First-principles data

Sr2CaAu2 [P4/mbm, no. 127] was studied in DFT (PBEsol), where its formation energy per atom equals -0.64 eV per atom.
Within r²SCAN+SOC, a selenium-on-arsenic substitution in B1 indium(III) arsenide (site fraction 1/16) (remark: doubtful) is found to have a DOS within ~0.4 eV of EF of 0.494 states/eV per atom.
Within DFT (LDA), a zinc-on-aluminum substitution (next to 12 Al) in AgCu2Al4 [R-3m, no. 166] (site fraction 1/16) is found to have a DOS within ~0.4 eV of EF of 0.275 states/eV per atom.
Within MS2, Ca4MgTe5 [R-3m, no. 166] is found to have a theoretical largest spacing between adjacent energy levels near the Fermi level of 1.928 eV and a theoretical E_LUMO − E_HOMO of 1.928 eV.